First-principles data

According to HSE06+D3(BJ), GeInS3 (space group P-31m, no. 162) has a calculated lowest direct bandgap of 2.311 eV.

According to r²SCAN50, BeHgCdTe3 (space group Imm2) has a calculated lowest direct bandgap of 3.543 eV.

At the PBEsol level, Mg6O7Zn (space group Immm, no. 71) shows a calculated lowest direct bandgap of 3.630 eV.

According to HSE06, K2BaSrI6 (space group R3) (-0.5% biaxial strain in the (0001) plane) has a calculated lowest direct bandgap of 5.120 eV.

According to r2SCAN, CdHg2MgS4 (space group Cm, no. 8) has a calculated lowest direct bandgap of 0.855 eV.

According to revM11, GaO6Sc3 (space group P-3m1, no. 164) (lattice parameters set to Sc3InO6 values) has a calculated lowest direct bandgap of 9.138 eV.

According to HSE12s, S2Se4TeZn7 (space group Cm, no. 8) (applied [001]–[010] shear of +1.8%) has a calculated lowest direct bandgap of 1.977 eV.

According to HSE06, RuGe2 (space group Pnnm) (on the lattice of PtGe2) has a calculated lowest direct bandgap of 0.828 eV.